Simulation summary

formula  system  theory  remark  result
2H-aluminum nitride  Ti–Mg complex (Ti<sub>Al</sub>–Mg<sub>Al</sub>), charge +1, spin 1/2, about Cs symmetry, nucleus: Mg with 4 N at 1.98 to 2.21 Å, part of the defect, 2.21 Å from the atom with the most spin  HSE06  the isotropic part lacks core polarization  isotropic HFCC of magnesium-25 8.52 MHz; anisotropic ²⁵Mg hyperfine coupling constant b (A∥ = a + 2b) -2.09 MHz
GaF<sub>3</sub>(01-12) surface at its five-coordinated site  reaction GaH3* → Ga vacancy + GaH3(g) at a top Ga atom (originally bonded to 5 F), 2.01 nm² slab cell  ωB97M-V//r²SCAN+rVV10  not checked against measurements; a state may be metastable  ΔE<sub>des</sub> of the etch product 2.27 eV